When a surface Ru atom (bonded to 9 Ru, and to C of the adsorbate; 0.1 Å above the adsorbate-free surface's top heavy atom; one of 2 alike) beside intact adsorbed benzotriazole on clean Ru(0001) surface (areal coverage of 0.99 per square nanometer) is calculated with r2SCAN+rVV10, the length of the shortest ruthenium–ruthenium bond is 2.61 Å, the largest bonded Ru–Ru distance is 2.80 Å and the surface–adsorbate Ru–C bond length is 2.23 Å.